DFT results

1. CaCu3Ti4O12 in Im-3: DFT-PBE calculated largest Eg near the Fermi energy 0.283 eV, calculated E_LUMO − E_HOMO 0.000 eV [measured: band gap = 1.27 eV (indirect)]